First-principles data

We ran r2SCAN meta-GGA on the (011̄2) surface plane of Ti₈C₅ in No. 166 and found that its adsorption energy of the undissociated NH₃ molecule with the r²SCAN meta-GGA is -0.95 eV.